Computed values

We ran PBE+D3(BJ) on CaMgNH (I41md) (+0.75% biaxial strain in the (100) plane) and found that its volume is 13.1 Å^3/atom. We ran r2SCAN+rVV10 on Ru<sub>2</sub>Al<sub>9</sub> (No. 14) (remark: doubtful: it includes the strain energy of another functional's geometry) and found that its formation enthalpy is -0.36 eV/atom. We ran DFT (PBEsol) on Cd<sub>2</sub>SSe (No. 166) and found that its volume is 21.1 Å^3/atom. We ran DFT (r2SCAN) on WC-type NbN (P = 6 GPa) and found that its near-Fermi-level density of states (DOS, window half-width ≈ 0.2 eV) is 0.087 states/eV per atom.